Calculated properties

DFT-PBEsol predicts that gadolinium oxide chloride (100) [No. 129] (5.8 Å film) has a mean nearest-neighbour distance of 2.425 Å, a height difference between the highest and lowest nuclei in the film of 4.037 Å and a minimum nearest-neighbour distance of 2.180 Å.